{"formula": "SbBN₂", "sg": "No. 160", "case": "ε_biax = -2.4% in the (0001) plane", "xc": "PET-OMAD-S (machine-learned potential)", "E(ε) − E(0) [meV/atom]": 21.38, "average in-plane normal stress (+ tensile, − compressive) [GPa]": -14.11}
{"formula": "Li₂NiMn₃O₈", "sg": "No. 166", "case": "(0001) in-plane biaxial strain of +1%, no out-of-plane cell relaxation", "xc": "HSE", "remark": "not the ground state; doubtful: it includes the strain energy of another functional's geometry", "E(ε) − E(0) [meV/atom]": 7.461}